At the r²SCAN + T-matrix and Boltzmann transport level, W on Si's site in 3C-SiC in F-43m (neutral, 2 unpaired electrons) (remark: this method missed its lab check; leaves out scattering by the defect's spin or reorientation) shows a number density of defects degrading the 300 K lattice thermal conductivity by 10% of 2.2e+18 per cm³ and a number density of defects degrading the 300 K lattice thermal conductivity by 50% of 4.4e+19 per cm³.
According to harmonic transition-state theory on rev-vdW-DF2, the reaction ScCp3* → ScCp2* + (Cp)* on Al/Sc-terminated Al3Sc(111) precovered with 2.5 (Cp) per nm² (surface cell area 2.03 nm²) (remark: this method missed its lab check on clean surfaces' barriers; the surface itself rearranges; an adsorbed state may be short-lived; only an estimate, as no saddle converged; may be too fast, as any rise to the separated fragments isn't counted) has a base-10 logarithm of the forward reaction rate constant in s⁻¹ at 200 °C of 5.7, a base-10 logarithm of the forward reaction rate constant in s⁻¹ at 300 °C of 7.1 and a base-10 logarithm of the forward reaction rate constant in s⁻¹ at 400 °C of 8.0.
At the BEEF-vdW on rev-vdW-DF2 geometries level, an ordered monolayer of the phosphonic acid C4H11O3P (R-PO(OH)2 → RPO3H* + H*, R = butyl, H* on a surface anion) on bare MgO(100) (4.55 molecules per nm², 2 per cell) (remark: not checked against measurements; protons moved, so the layer isn't quite the equation's product; the molecules pull a cation off the surface, and may etch it) shows an average reaction energy per adsorbate (uncoated surface and gas as reference, negative = favourable) of -2.38 eV.
According to PBEsol on rescaled r²SCAN geometries, P at a vacancy trap site in cubic Pt in Fm-3m (P coordinated by 8 Pt) (remark: not checked against measurements; run without spin, though r2SCAN would give the crystal moments) has an E_b of interstitial P to the vacancy (no ZPE, E_b > 0 for attraction) of 1.74 eV and an energy released when the vacancy captures an interstitial P atom (positive if exothermic, with r²SCAN zero-point correction) of 1.78 eV.
At the RPBE level, cubic N1 Zr1 in Fm-3m (stretched equally in all directions within (111), thickness unconstrained) shows a mean in-plane Cauchy stress at a biaxial strain of 0.8% of 3.29 GPa, a mean in-plane Cauchy stress at a biaxial strain of 2% of 7.99 GPa, a mean in-plane Cauchy stress at a biaxial strain of 4% of 15.4 GPa, a mean in-plane Cauchy stress at a biaxial strain of 6% of 22.1 GPa, a mean in-plane Cauchy stress at a biaxial strain of 8% of 27.8 GPa and a mean in-plane Cauchy stress at a biaxial strain of 10% of 32.6 GPa.
At the B3LYP-D4/C-PCM with 12 explicit outer waters level, the uncharged aqueous species [VF(OH)2(H2O)3] (octahedral, S = 1) shows a d_avg(V–F) of 1.970 angstrom, a mean V–O(hydroxido) bond length of 1.917 angstrom, a mean V–O(water) bond distance of 2.135 angstrom, a n_HB donated to outer-shell waters of 7 and a number of hydrogen bonds accepted from outer-sphere water molecules of 7.
According to RPBE, N diffusion along the Σ3 (111)[1-10] symmetric tilt grain boundary in bcc W (remark: the same calculation in r2SCAN missed its lab check) has a N_i migration barrier, [1-10] direction of 2.19 eV and a N_i migration barrier, [11-2] direction of 2.19 eV.
At the GGA-PBEsol level, an ordered alloy formed by replacing 1 out of every 4 Ga atoms with In in Ga1 N1 in P6_3mc (WZ, Ga3InN4 cell, P3m1, net charge 0, full In (0001) planes, pure shear on the (10-10)[-12-10] slip system, other σ_ij relaxed) shows a Cauchy shear stress at 1.4% shear strain of 1.23 GPa, a Cauchy shear stress at 3.5% shear strain of 3.06 GPa, a Cauchy shear stress at 7% shear strain of 5.97 GPa, a Cauchy shear stress at 10.5% shear strain of 8.63 GPa, a Cauchy shear stress at 14% shear strain of 10.9 GPa and a Cauchy shear stress at 17.5% shear strain of 12.8 GPa.